Relaxed structures from a DFT study of HfH(NH2)CpCl2 adsorbed on Hf/N-terminated HfN(100)

They can include metastable forms and reference structures, such as a clean host or a free molecule. Learned potentials proposed many of the starting structures, and made any amorphous part.

A slab (C5Cl2H8Hf41N41), relaxed in rev-vdW-DF2 with the first 40 atoms held:
97
Lattice="10.1277 0 0 0 10.1277 0 0 0 25" pbc="T T F"
N 0.01 0 6
Hf 5.074 0 6
N 3.048 1.013 6
Hf 8.112 1.013 6
Hf 1.023 2.026 6
N 6.087 2.026 6
Hf 4.061 3.038 6
N 9.125 3.038 6
N 2.035 4.051 6
Hf 7.099 4.051 6
Hf 0.01 5.064 6
N 5.074 5.064 6
Hf 3.048 6.077 6
N 8.112 6.077 6
N 1.023 7.089 6
Hf 6.087 7.089 6
N 4.061 8.102 6
Hf 9.125 8.102 6
Hf 2.035 9.115 6
N 7.099 9.115 6
Hf 0.01 0 8.265
N 5.074 0 8.265
Hf 3.048 1.013 8.265
N 8.112 1.013 8.265
N 1.023 2.026 8.265
Hf 6.087 2.026 8.265
N 4.061 3.038 8.265
Hf 9.125 3.038 8.265
Hf 2.035 4.051 8.265
N 7.099 4.051 8.265
N 0.01 5.064 8.265
Hf 5.074 5.064 8.265
N 3.048 6.077 8.265
Hf 8.112 6.077 8.265
Hf 1.023 7.089 8.265
N 6.087 7.089 8.265
Hf 4.061 8.102 8.265
N 9.125 8.102 8.265
N 2.035 9.115 8.265
Hf 7.099 9.115 8.265
Hf 5.115 0.011 10.536
Hf 0.988 2.021 10.522
N 6.084 2.027 10.542
Hf 4.076 3.029 10.519
Hf 7.107 4.014 10.528
Hf 0.002 5.051 10.523
Hf 3.05 6.074 10.515
Hf 6.098 7.107 10.528
Hf 9.111 8.136 10.527
Hf 2.023 9.123 10.513
N 7.102 9.112 10.531
N 0.012 0.003 10.557
N 3.047 1.013 10.557
Hf 8.108 1.01 10.627
N 9.122 3.038 10.572
N 2.036 4.04 10.562
N 5.085 5.066 10.557
N 8.112 6.074 10.565
N 1.014 7.092 10.56
N 4.06 8.109 10.561
Hf 3.043 1.014 12.692
Hf 2.042 4.06 12.7
Hf 5.069 5.074 12.696
Hf 8.114 6.082 12.704
Hf 1.031 7.083 12.699
Hf 4.061 8.102 12.703
N 1.043 2.036 12.79
Hf 6.064 2.026 12.84
N 4.045 3.048 12.812
Hf 9.143 3.062 12.829
N 7.094 4.075 12.795
N 0.016 5.077 12.82
N 3.051 6.078 12.844
N 6.084 7.076 12.836
N 9.146 8.075 12.793
N 2.057 9.108 12.792
Hf 7.094 9.101 12.809
Hf 0.035 10.105 12.81
N 5.033 10.124 12.825
N 8.122 1.015 13.039
H 7.233 9.194 14.757
N 6.205 2.203 15.053
H 6.475 3.161 15.305
Hf 7.865 0.764 15.411
Cl 9.139 3.087 15.44
Cl 0.238 10.095 15.352
H 5.343 2.002 15.563
H 6.493 8.283 16.805
H 5.154 0.46 17.117
C 6.918 9.225 17.141
C 6.217 0.316 17.297
H 9.069 8.716 17.43
C 8.272 9.452 17.476
C 7.14 1.301 17.748
C 8.412 0.688 17.854
H 6.916 2.345 17.955
H 9.336 1.178 18.15

A slab (C5Cl2H8Hf41N41), relaxed in rev-vdW-DF2 with the first 40 atoms held:
97
Lattice="10.1277 0 0 0 10.1277 0 0 0 25" pbc="T T F"
N 0.01 0 6
Hf 5.074 0 6
N 3.048 1.013 6
Hf 8.112 1.013 6
Hf 1.023 2.026 6
N 6.087 2.026 6
Hf 4.061 3.038 6
N 9.125 3.038 6
N 2.035 4.051 6
Hf 7.099 4.051 6
Hf 0.01 5.064 6
N 5.074 5.064 6
Hf 3.048 6.077 6
N 8.112 6.077 6
N 1.023 7.089 6
Hf 6.087 7.089 6
N 4.061 8.102 6
Hf 9.125 8.102 6
Hf 2.035 9.115 6
N 7.099 9.115 6
Hf 0.01 0 8.265
N 5.074 0 8.265
Hf 3.048 1.013 8.265
N 8.112 1.013 8.265
N 1.023 2.026 8.265
Hf 6.087 2.026 8.265
N 4.061 3.038 8.265
Hf 9.125 3.038 8.265
Hf 2.035 4.051 8.265
N 7.099 4.051 8.265
N 0.01 5.064 8.265
Hf 5.074 5.064 8.265
N 3.048 6.077 8.265
Hf 8.112 6.077 8.265
Hf 1.023 7.089 8.265
N 6.087 7.089 8.265
Hf 4.061 8.102 8.265
N 9.125 8.102 8.265
N 2.035 9.115 8.265
Hf 7.099 9.115 8.265
Hf 5.108 0.005 10.522
Hf 0.982 2.014 10.536
Hf 4.073 3.03 10.513
N 9.122 3.042 10.532
Hf 7.113 4.017 10.527
Hf 10.126 5.046 10.528
Hf 3.046 6.079 10.515
Hf 6.095 7.103 10.523
Hf 9.117 8.139 10.528
Hf 2.02 9.124 10.519
N 0.013 10.126 10.542
N 3.049 1.013 10.557
Hf 8.116 1.016 10.627
N 6.085 2.022 10.557
N 2.036 4.044 10.561
N 5.082 5.061 10.56
N 8.112 6.08 10.566
N 1.011 7.087 10.557
N 4.06 8.113 10.562
N 7.103 9.115 10.572
Hf 3.053 1.012 12.692
Hf 2.035 4.051 12.703
Hf 5.066 5.071 12.699
Hf 8.111 6.072 12.704
Hf 1.028 7.079 12.696
Hf 4.054 8.093 12.7
Hf 0.033 -0.001 12.84
N 1.063 2.029 12.825
Hf 6.061 2.048 12.809
N 4.04 3.045 12.791
Hf 9.13 3.053 12.81
N 7.078 4.078 12.793
N 0.012 5.078 12.837
N 3.046 6.075 12.844
N 6.08 7.076 12.82
N 9.13 8.079 12.795
N 2.051 9.105 12.812
Hf 7.081 9.091 12.829
N 5.053 10.117 12.79
N 8.102 1.011 13.039
H 8.996 2.956 14.758
N 10.02 9.953 15.053
Cl 5.855 2.058 15.35
H 9.752 8.995 15.31
Hf 8.357 1.26 15.411
Cl 7.085 9.065 15.439
H 0.755 0.03 15.561
H 9.793 3.832 16.809
C 9.334 2.906 17.145
H 0.928 1.493 17.164
C 9.994 1.669 17.322
H 7.193 3.481 17.391
C 7.966 2.723 17.457
C 9.035 0.714 17.762
C 7.78 1.367 17.844
H 9.224 9.793 17.979
H 6.838 0.906 18.128

A slab (C5Cl2H8Hf41N41), relaxed in rev-vdW-DF2 with the first 40 atoms held:
97
Lattice="10.1277 0 0 0 10.1277 0 0 0 25" pbc="T T F"
N 0.01 0 6
Hf 5.074 0 6
N 3.048 1.013 6
Hf 8.112 1.013 6
Hf 1.023 2.026 6
N 6.087 2.026 6
Hf 4.061 3.038 6
N 9.125 3.038 6
N 2.035 4.051 6
Hf 7.099 4.051 6
Hf 0.01 5.064 6
N 5.074 5.064 6
Hf 3.048 6.077 6
N 8.112 6.077 6
N 1.023 7.089 6
Hf 6.087 7.089 6
N 4.061 8.102 6
Hf 9.125 8.102 6
Hf 2.035 9.115 6
N 7.099 9.115 6
Hf 0.01 0 8.265
N 5.074 0 8.265
Hf 3.048 1.013 8.265
N 8.112 1.013 8.265
N 1.023 2.026 8.265
Hf 6.087 2.026 8.265
N 4.061 3.038 8.265
Hf 9.125 3.038 8.265
Hf 2.035 4.051 8.265
N 7.099 4.051 8.265
N 0.01 5.064 8.265
Hf 5.074 5.064 8.265
N 3.048 6.077 8.265
Hf 8.112 6.077 8.265
Hf 1.023 7.089 8.265
N 6.087 7.089 8.265
Hf 4.061 8.102 8.265
N 9.125 8.102 8.265
N 2.035 9.115 8.265
Hf 7.099 9.115 8.265
N 0.007 -0.001 10.532
Hf 8.13 1 10.527
Hf 1.029 1.987 10.526
Hf 4.056 3.028 10.517
Hf 7.1 4.05 10.514
Hf 0.019 5.082 10.518
Hf 3.038 6.115 10.526
N 1.026 7.085 10.543
Hf 6.074 7.098 10.521
Hf 9.164 8.114 10.537
Hf 5.043 10.119 10.525
N 3.048 1.013 10.556
N 6.091 2.014 10.557
N 9.133 3.04 10.564
N 2.036 4.052 10.558
N 5.064 5.067 10.562
N 8.113 6.084 10.56
N 4.063 8.108 10.572
Hf 2.031 9.114 10.627
N 7.098 9.115 10.563
Hf 6.093 2.029 12.698
Hf 9.123 3.04 12.705
Hf 2.039 4.049 12.69
Hf 5.084 5.056 12.7
Hf 8.104 6.07 12.699
Hf 7.106 9.115 12.703
Hf 0.001 0.011 12.811
N 5.098 0.007 12.791
Hf 3.061 1.048 12.808
N 8.1 1.019 12.838
N 1.02 2.059 12.795
N 4.075 3.058 12.794
N 7.101 4.049 12.843
N 0.007 5.047 12.811
N 3.062 6.056 12.795
Hf 1.004 7.077 12.841
N 6.101 7.086 12.817
Hf 4.09 8.094 12.828
N 9.095 8.079 12.824
N 2.047 9.122 13.041
H 0.163 0.008 14.762
N 1.228 7.022 15.053
Cl 3.212 1.183 15.349
H 2.017 6.417 15.308
Cl 4.11 8.075 15.438
Hf 1.698 9.168 15.412
H 0.416 6.67 15.564
H 9.158 0.272 16.83
H 9.507 7.759 17.155
C 10.073 9.915 17.157
C 0.136 8.523 17.32
H 1.345 1.504 17.422
C 1.161 0.435 17.476
C 1.472 8.307 17.756
C 2.108 9.57 17.85
H 1.935 7.346 17.963
H 3.142 9.747 18.134

A slab (C5Cl2H8Hf41N41), relaxed in rev-vdW-DF2 with the first 40 atoms held:
97
Lattice="10.1277 0 0 0 10.1277 0 0 0 25" pbc="T T F"
N 0.01 0 6
Hf 5.074 0 6
N 3.048 1.013 6
Hf 8.112 1.013 6
Hf 1.023 2.026 6
N 6.087 2.026 6
Hf 4.061 3.038 6
N 9.125 3.038 6
N 2.035 4.051 6
Hf 7.099 4.051 6
Hf 0.01 5.064 6
N 5.074 5.064 6
Hf 3.048 6.077 6
N 8.112 6.077 6
N 1.023 7.089 6
Hf 6.087 7.089 6
N 4.061 8.102 6
Hf 9.125 8.102 6
Hf 2.035 9.115 6
N 7.099 9.115 6
Hf 0.01 0 8.265
N 5.074 0 8.265
Hf 3.048 1.013 8.265
N 8.112 1.013 8.265
N 1.023 2.026 8.265
Hf 6.087 2.026 8.265
N 4.061 3.038 8.265
Hf 9.125 3.038 8.265
Hf 2.035 4.051 8.265
N 7.099 4.051 8.265
N 0.01 5.064 8.265
Hf 5.074 5.064 8.265
N 3.048 6.077 8.265
Hf 8.112 6.077 8.265
Hf 1.023 7.089 8.265
N 6.087 7.089 8.265
Hf 4.061 8.102 8.265
N 9.125 8.102 8.265
N 2.035 9.115 8.265
Hf 7.099 9.115 8.265
Hf 5.072 0.001 10.514
Hf 8.121 1.026 10.521
Hf 1.014 2.057 10.525
Hf 4.05 3.044 10.517
Hf 7.138 4.062 10.526
Hf 3.01 6.071 10.525
N 8.108 6.074 10.543
N 1.022 7.092 10.532
Hf 6.105 7.081 10.518
Hf 9.137 8.064 10.537
Hf 2.023 9.098 10.527
N 0.01 0.002 10.563
N 3.036 1.009 10.557
N 6.09 2.037 10.562
N 9.13 3.037 10.572
N 2.036 4.051 10.556
Hf 0.009 5.069 10.627
N 5.074 5.064 10.558
N 4.063 8.094 10.564
N 7.107 9.115 10.559
Hf 3.052 1.007 12.698
Hf 6.078 2.016 12.7
Hf 5.072 5.061 12.69
Hf 4.063 8.105 12.704
Hf 7.092 9.124 12.699
Hf 0.01 10.121 12.703
N 8.108 1 12.817
N 1.03 2.002 12.793
N 4.08 3.026 12.796
Hf 9.117 3.011 12.829
Hf 2.07 4.038 12.809
N 7.079 4.038 12.794
N 3.082 6.08 12.793
Hf 8.101 6.099 12.84
Hf 1.035 7.099 12.81
N 6.069 7.094 12.81
N 9.102 8.135 12.825
N 2.042 9.128 12.837
N 5.072 10.127 12.843
N 0.016 5.053 13.038
H 1.06 6.919 14.756
N 8.035 5.865 15.049
H 7.432 5.071 15.293
Cl 9.1 2.993 15.44
Cl 2.2 3.905 15.354
Hf 0.057 5.411 15.412
H 7.678 6.671 15.567
H 1.546 7.941 16.816
H 8.993 7.926 16.965
C 0.934 7.106 17.144
C 9.646 7.092 17.216
H 2.444 5.527 17.578
C 1.405 5.84 17.55
C 9.245 5.814 17.697
C 0.282 5.034 17.887
H 8.224 5.481 17.864
H 0.314 4.001 18.223

A slab (C5Cl2H8Hf41N41), relaxed in rev-vdW-DF2 with the first 40 atoms held:
97
Lattice="10.1277 0 0 0 10.1277 0 0 0 25" pbc="T T F"
N 0.01 0 6
Hf 5.074 0 6
N 3.048 1.013 6
Hf 8.112 1.013 6
Hf 1.023 2.026 6
N 6.087 2.026 6
Hf 4.061 3.038 6
N 9.125 3.038 6
N 2.035 4.051 6
Hf 7.099 4.051 6
Hf 0.01 5.064 6
N 5.074 5.064 6
Hf 3.048 6.077 6
N 8.112 6.077 6
N 1.023 7.089 6
Hf 6.087 7.089 6
N 4.061 8.102 6
Hf 9.125 8.102 6
Hf 2.035 9.115 6
N 7.099 9.115 6
Hf 0.01 0 8.265
N 5.074 0 8.265
Hf 3.048 1.013 8.265
N 8.112 1.013 8.265
N 1.023 2.026 8.265
Hf 6.087 2.026 8.265
N 4.061 3.038 8.265
Hf 9.125 3.038 8.265
Hf 2.035 4.051 8.265
N 7.099 4.051 8.265
N 0.01 5.064 8.265
Hf 5.074 5.064 8.265
N 3.048 6.077 8.265
Hf 8.112 6.077 8.265
Hf 1.023 7.089 8.265
N 6.087 7.089 8.265
Hf 4.061 8.102 8.265
N 9.125 8.102 8.265
N 2.035 9.115 8.265
Hf 7.099 9.115 8.265
N 0.013 0 10.542
Hf 5.061 0.008 10.513
Hf 8.151 1.019 10.527
Hf 4.02 3.038 10.525
N 9.123 3.039 10.55
Hf 7.11 4.047 10.514
Hf 0.026 5.033 10.528
Hf 3.038 6.061 10.525
Hf 6.088 7.089 10.517
Hf 9.139 8.12 10.529
Hf 2.022 9.147 10.529
N 3.051 1.015 10.551
Hf 1.022 2.025 10.621
N 6.085 2.028 10.56
N 2.031 4.052 10.574
N 5.072 5.054 10.56
N 8.126 6.08 10.557
N 1.023 7.087 10.564
N 4.053 8.104 10.56
N 7.099 9.122 10.562
Hf 6.084 2.029 12.692
Hf 5.084 5.079 12.698
Hf 8.111 6.084 12.697
Hf 1.024 7.101 12.704
Hf 4.07 8.098 12.699
Hf 7.102 9.114 12.704
Hf 3.072 0.989 12.797
N 8.078 1.011 12.805
Hf 9.09 3.048 12.797
N 4.077 3.057 12.795
N 7.077 4.066 12.786
N 0.012 5.089 12.797
N 3.051 6.086 12.838
N 6.09 7.093 12.847
N 9.123 8.092 12.842
N 2.057 9.09 12.805
Hf 0.006 10.126 12.825
N 5.099 10.123 12.785
Hf 2.04 4.062 12.89
N 1.021 2.028 13.007
H 0.105 0.174 14.77
N 1.928 3.833 15.155
Cl 3.395 1.085 15.324
Cl 8.973 3.374 15.323
Hf 0.914 1.824 15.447
H 2.859 3.854 15.584
H 1.392 4.594 15.587
H 9.691 9.341 16.907
C 0.043 0.134 17.227
H 2.195 9.683 17.327
C 1.427 0.314 17.448
H 8.461 1.557 17.356
C 9.524 1.367 17.462
C 1.641 1.667 17.837
C 0.384 2.319 17.844
H 2.6 2.116 18.081
H 0.202 3.361 18.096
